Calculated properties

With r2SCAN+rVV10, we obtain for hexagonal Be (0001) on top of hexagonal Sc2O2S (0001) a shortest distance across the interface of 1.65 Å and an interface dipole potential of 1.70 eV. Calculations on 3C-Ag (110) on top of rhombohedral AlF3 (11-20), coincidence cell 2 with r2SCAN+rVV10 yield a shortest distance across the interface of 2.72 Å and an interface dipole potential of -0.0754 eV. With r2SCAN+rVV10, we obtain for orthorhombic Bi2GeO5 (100) on top of kesterite-type Cu2ZnSnS4 (100) a shortest distance across the interface of 1.94 Å. With r2SCAN+rVV10, we obtain for P63/mmc Ti(10-10) on I4/mmm Sr4P2O(101) a shortest distance across the interface of 2.46 Å and an interface dipole potential of 2.71 eV. Calculations on tetragonal CoPt (100) on top of rhombohedral SbI3 (01-12) with r2SCAN+rVV10 yield a shortest distance across the interface of 2.61 Å and an interface dipole potential of -0.0353 eV. Calculations on fcc Cu (100) on top of cubic ZrO2 (111), coincidence cell 3 with r2SCAN+rVV10 yield a shortest distance across the interface of 2.12 Å and an interface dipole potential of 0.721 eV. Calculations on Fm-3m Ag(100) on Cmce LaOS(201) with r2SCAN+rVV10 yield a shortest distance across the interface of 2.25 Å and an interface dipole potential of 0.848 eV. With r2SCAN+rVV10, we obtain for Pm-3m NdHg(110) on R-3m RbErO2(10-14) a shortest distance across the interface of 2.30 Å and an interface dipole potential of 2.89 eV.